compound & case & method & remark & layer 5 character of the conduction-band minimum (bottom layer = 1) [%] & layer 6 character of the conduction-band minimum (bottom layer = 1) [%] \\
\hline
6-layer stack of WS$_2$ in AbA BcB AbA BcB CaC AbA stacking & atomic planes listed from the bottom, A/B/C for anions and a/b/c for cations & r2SCAN+rVV10 & not checked against measurements & 7 & 1 \\